Calculated properties

When a neutral Se_Te center (site 2 of 3) in monoclinic ordered GaTe0.375Se0.625 in Pm, no. 6 (32-atom cell, from the pure elements) is calculated with r2SCAN+rVV10+SOC (remark: doubtful: it includes the strain energy of another functional's geometry), the defect formation energy is -0.7 eV.
We ran OFR2 on Sc substituting for Y in LaY2Pd9 in P4/mmm (1 in 4) and found that its D(E) averaged from about 0.4 eV below to about 0.4 eV above E_F is 0.541 states/eV per atom.
We ran MS0 on a neutral Ga_Ru center in rhombohedral Ga2RuSc4Mg in R-3m, no. 166 (32-atom cell) and found that its D(E) averaged from about 0.4 eV below to about 0.4 eV above E_F is 0.407 states/eV per atom.
We ran r²SCAN on the (10-11) surface of VW8Mo4 in R-3m (7.6 Å film) and found that its calculated band gap is 0.0 eV.
We ran EV93 on cubic iron monosilicide in Pm-3m, no. 221 and found that its D(E) averaged from about 0.4 eV below to about 0.4 eV above E_F is 0.503 states/eV per atom.
When the (10-10) surface of HfPo in P63/mmc (9.6 Å film) is calculated with HSEsol (remark: doubtful: the cells may differ in a second way, such as a distortion that only some of them made, so their differences needn't come from the stated change), the vacuum work function is 3.9 eV.
We ran GGA-PBEsol on the (110) tetragonal ordered MgS0.5Se0.5 surface in I-42d, no. 122 (6.1 Å film) and found that its electron affinity (EA) is 3.2 eV.
When monoclinic Ag2YLaCa2Te6 in C2/m, no. 12 is calculated with MACE-MPA-0 (machine-learned potential), the ΔE_f is -1.2 eV/atom.
When a (010)-oriented film of CuRuO4 (about 9 Å thick ({100} on the underlying tetragonal axes), with S for the outermost O) is calculated with HSE, the calculated band gap is 0.0 eV.
When a neutral Vac_Si center (3-fold site) in monoclinic Au2Y2Si3 in P21/m, no. 11 (28-atom cell, from the pure elements) is calculated with r²SCAN, the defect formation energy is 1.1 eV.
We ran r²SCAN on CoAgAl in I4mm and found that its volume per atom is 14 Å^3/atom.
When wurtzite-stannite ZnAg2SiS4 is calculated with HSE, the volume per atom is 21 Å^3/atom.
When α-copper(II) orthovanadate in P-1, no. 2 is calculated with LDA+U, the max. atomic spin moment m_s is 0.674 μ_B.
When tetragonal PtFr2H2 in I4/mmm, no. 139 is calculated with MS-PBEl (remark: doubtful), the m_h* (harmonic average over directions) is 2.651 mₑ.
When cubic GaCo2Fe in Fm-3m, no. 225 is calculated with PBEsol+DMFT, the maximum long-time d-shell magnetic moment in the paramagnetic phase is 2.581 μ_B and the largest instantaneous d-shell moment m_inst is 2.786 μ_B.
We ran r2SCAN+rVV10 on the (10-10) hexagonal Sn2Al3RuSc3 surface in P-62m, no. 189 (6.0 Å film) and found that its E_surf is 1.4 J/m2.
We ran r2SCAN+rVV10 on a Ru_Ti center (site 1 of 2) in orthorhombic barium titanate in C2221, no. 20 (1 in 6) and found that its net spin magnetic moment per cell is 2 μ_B and its max. atomic spin moment m_s is 1.237 μ_B.
We ran HISS on a neutral Zn_In center (site 1 of 3) in tetragonal In4Zn3La2Mg in P-4m2, no. 115 (30-atom cell) and found that its D(E) averaged from about 0.4 eV below to about 0.4 eV above E_F is 0.283 states/eV per atom.
When Zn substituting for Co (next to 9 Co and 3 Rh) in RhCo2Ag in P3m1 (1 in 18) is calculated with r²SCAN (remark: doubtful: the cells may differ in a second way, such as a distortion that only some of them made, so their differences needn't come from the stated change), the lattice parameter a is 2.688 Å, the unit cell dimension c is 8.598 Å, the average of the 12 shortest interatomic distances from the doping site is 2.639 Å and the change in average atomic volume is 1.077 %.
We ran PET-OMat-S (machine-learned potential) on orthorhombic Al2InP2Sb in Imm2, no. 44 and found that its ΔE_f is -0.3 eV/atom.
We ran rev-vdW-DF2 on orthorhombic V2Se5 in Pmmn, no. 59 and found that its ΔE_f is -0.3 eV/atom.
We ran HSE on the (100) tetragonal Rh2LaP2 surface in I4/mmm, no. 139 (6.2 Å film) (remark: doubtful: it includes the strain energy of another functional's geometry) and found that its E_surf is 1.6 J/m2.
When the (010) orthorhombic Fe4Mn surface in Fmmm, no. 69 (5.9 Å film) is calculated with GGA-PBEsol (remark: doubtful), the net magnetic moment μ is 2.1 Bohr magnetons per atom.
When a neutral Ga-on-Pd antisite in HfRuPdGa in I-4m2 (32-atom cell) is calculated with r²SCAN, the average outward relaxation of the first-neighbor shell around the defect is 0.001 Å and the largest atomic shift in the host crystal is 0.071 Å.